Within r²SCAN, the (10-10) surface of Mg3PdAl3Ge2 (space group P-62m) (5.8 Å film) is found to have an average nearest-neighbour interatomic distance of 2.621 angstrom, a slab thickness between the outermost nuclei of 4.384 angstrom and a shortest interatomic distance of 2.542 angstrom.
The (110) face of lithium orthoniobate (space group No. 31) (8.5 Å film) was studied in HSE, where its average nearest-neighbour interatomic distance equals 1.863 angstrom, its slab thickness between the outermost nuclei equals 7.538 angstrom and its shortest interatomic distance equals 1.820 angstrom.
The (11-20) surface of In3AlN4 (space group R-3m) (6.4 Å film) was studied in r²SCAN, where its average nearest-neighbour interatomic distance equals 2.080 angstrom, its slab thickness between the outermost nuclei equals 4.963 angstrom and its shortest interatomic distance equals 1.850 angstrom.
The (001) face of Nb2Ti3 (space group No. 139) (21.8 Å film) was studied in r²SCAN, where its average nearest-neighbour interatomic distance equals 2.816 angstrom, its slab thickness between the outermost nuclei equals 20.33 angstrom and its shortest interatomic distance equals 2.785 angstrom.
Within r²SCAN, the (001) face of thallium nickelate (space group No. 62) (10.4 Å film) is found to have an average nearest-neighbour interatomic distance of 1.965 angstrom, a slab thickness between the outermost nuclei of 9.658 angstrom and a shortest interatomic distance of 1.850 angstrom.
The (010) face of Au2RhSr8 (space group No. 12) (9.6 Å film) was studied in r²SCAN, where its average nearest-neighbour interatomic distance equals 3.015 angstrom, its slab thickness between the outermost nuclei equals 8.734 angstrom and its shortest interatomic distance equals 2.879 angstrom.
Within r²SCAN, the (010) face of NiRuMo (space group No. 11) (6.3 Å film) is found to have an average nearest-neighbour interatomic distance of 2.526 angstrom, a slab thickness between the outermost nuclei of 4.114 angstrom and a shortest interatomic distance of 2.506 angstrom.
Within HSE, the (010) surface of La2YIn3Te6 (space group C2/m) (13.3 Å film) is found to have an average nearest-neighbour interatomic distance of 3.160 angstrom, a slab thickness between the outermost nuclei of 11.27 angstrom and a shortest interatomic distance of 3.052 angstrom.
The (11-20) surface of ScHfN (space group P3m1) (6.4 Å film) was studied in r²SCAN, where its average nearest-neighbour interatomic distance equals 2.096 angstrom, its slab thickness between the outermost nuclei equals 4.893 angstrom and its shortest interatomic distance equals 2.003 angstrom.
Within r²SCAN, the (001) face of Nb2Ti5 (space group No. 15) (13.4 Å film) is found to have an average nearest-neighbour interatomic distance of 2.684 angstrom, a slab thickness between the outermost nuclei of 12.92 angstrom and a shortest interatomic distance of 2.563 angstrom.
A (110)-cut slab of TaZrC (about 9 Å thick (on the ordered crystal's own axes), with B for the outermost C) was studied in GGA-PBEsol, where its average nearest-neighbour interatomic distance equals 2.176 angstrom, its thickness between the outermost atoms equals 8.156 angstrom and its nearest-neighbour separation between a substitutional atom and the host film equals 2.175 angstrom.
The (100) face of MgSrSi (space group No. 62) (3.9 Å film) was studied in r²SCAN, where its average nearest-neighbour interatomic distance equals 2.887 angstrom, its slab thickness between the outermost nuclei equals 2.800 angstrom and its shortest interatomic distance equals 2.726 angstrom.
Within HSE, the (11-20) face of ZnBeS2 (space group No. 8) (5.4 Å film) is found to have an average nearest-neighbour interatomic distance of 2.104 angstrom, a slab thickness between the outermost nuclei of 4.045 angstrom and a shortest interatomic distance of 2.018 angstrom.
The (100) surface of MgAg2Cu (space group I-4m2) (9.8 Å film) was studied in r²SCAN, where its average nearest-neighbour interatomic distance equals 2.735 angstrom, its slab thickness between the outermost nuclei equals 8.146 angstrom and its shortest interatomic distance equals 2.681 angstrom.
The (110) surface of Cs2Pt2NiSe4 (space group Fmmm) (8.5 Å film) was studied in r²SCAN, where its average nearest-neighbour interatomic distance equals 2.650 angstrom, its slab thickness between the outermost nuclei equals 7.092 angstrom and its shortest interatomic distance equals 2.311 angstrom.
The (11-20) face of Ga2PtBa (space group No. 166) (8.6 Å film) was studied in r²SCAN, where its average nearest-neighbour interatomic distance equals 2.743 angstrom, its slab thickness between the outermost nuclei equals 7.097 angstrom and its shortest interatomic distance equals 2.498 angstrom.
The (101) surface of Mg4GaSn5 (space group P4/mmm) (9.9 Å film) was studied in r²SCAN, where its average nearest-neighbour interatomic distance equals 3.006 angstrom, its slab thickness between the outermost nuclei equals 9.071 angstrom and its shortest interatomic distance equals 2.899 angstrom.
Within HSE, the (110) face of magnesium boron nitride (space group No. 123) (6.5 Å film) is found to have an average nearest-neighbour interatomic distance of 1.740 angstrom, a slab thickness between the outermost nuclei of 4.492 angstrom and a shortest interatomic distance of 1.339 angstrom.
Within r²SCAN, the (110) surface of V2CoPd (space group P4/mmm) (5.5 Å film) is found to have an average nearest-neighbour interatomic distance of 2.444 angstrom, a slab thickness between the outermost nuclei of 3.906 angstrom and a shortest interatomic distance of 2.325 angstrom.
Within r²SCAN, the (100) face of Al2AuZr (space group No. 63) (10.2 Å film) is found to have an average nearest-neighbour interatomic distance of 2.660 angstrom, a slab thickness between the outermost nuclei of 8.381 angstrom and a shortest interatomic distance of 2.559 angstrom.
The (110) surface of Zr2CoNiSb2 (space group I-42d) (8.5 Å film) was studied in r²SCAN, where its average nearest-neighbour interatomic distance equals 2.538 angstrom, its slab thickness between the outermost nuclei equals 6.859 angstrom and its shortest interatomic distance equals 2.428 angstrom.
The (110) face of barium vanadium sulfide (space group No. 20) (22.9 Å film) was studied in r²SCAN, where its average nearest-neighbour interatomic distance equals 2.450 angstrom, its slab thickness between the outermost nuclei equals 21.90 angstrom and its shortest interatomic distance equals 2.124 angstrom.
The (11-20) surface of Ru2CoNi (space group P-6m2) (7.8 Å film) was studied in GGA-PBEsol, where its average nearest-neighbour interatomic distance equals 2.448 angstrom, its slab thickness between the outermost nuclei equals 6.392 angstrom and its shortest interatomic distance equals 2.417 angstrom.
Within HSE, the (100) face of HfBa2S2Se2 (space group No. 139) (9.8 Å film) is found to have an average nearest-neighbour interatomic distance of 2.730 angstrom, a slab thickness between the outermost nuclei of 7.816 angstrom and a shortest interatomic distance of 2.366 angstrom.
Within r²SCAN, the (100) surface of ZrNiSi (space group Imm2) (3.9 Å film) is found to have an average nearest-neighbour interatomic distance of 2.453 angstrom, a slab thickness between the outermost nuclei of 2.229 angstrom and a shortest interatomic distance of 2.393 angstrom.
The (11-20) face of ordered Mg0.2Cd0.8S0.4Te0.6 (space group No. 160) (8.8 Å film) was studied in r²SCAN, where its average nearest-neighbour interatomic distance equals 2.594 angstrom, its slab thickness between the outermost nuclei equals 7.644 angstrom and its shortest interatomic distance equals 2.370 angstrom.
Within r²SCAN, the (010) face of ordered In0.2Ga0.8P0.2As0.8 (space group No. 44) (8.1 Å film) is found to have an average nearest-neighbour interatomic distance of 2.432 angstrom, a slab thickness between the outermost nuclei of 6.843 angstrom and a shortest interatomic distance of 2.330 angstrom.
The (100) face of AlCsTe2 (space group No. 140) (4.5 Å film) was studied in HSE, where its average nearest-neighbour interatomic distance equals 2.887 angstrom, its slab thickness between the outermost nuclei equals 2.651 angstrom and its shortest interatomic distance equals 2.657 angstrom.
Within HSE, the (010) surface of CsRbPb2Bi2 (space group Imm2) (10.5 Å film) is found to have an average nearest-neighbour interatomic distance of 3.386 angstrom, a slab thickness between the outermost nuclei of 10.43 angstrom and a shortest interatomic distance of 3.028 angstrom.
Within r²SCAN, the (10-10) surface of La3Sb2S (space group P-3m1) (7.7 Å film) is found to have an average nearest-neighbour interatomic distance of 2.970 angstrom, a slab thickness between the outermost nuclei of 6.432 angstrom and a shortest interatomic distance of 2.771 angstrom.
The (11-20) surface of Al2B3P4As (space group R3m) (5.2 Å film) was studied in r²SCAN, where its average nearest-neighbour interatomic distance equals 2.043 angstrom and its slab thickness between the outermost nuclei equals 4.486 angstrom.
A (100)-cut slab of InPtRhSc (about 11 Å thick, with Cd for the outermost In) was studied in GGA-PBEsol, where its average nearest-neighbour interatomic distance equals 2.718 angstrom, its thickness between the outermost atoms equals 9.175 angstrom and its nearest-neighbour separation between a substitutional atom and the host film equals 2.820 angstrom.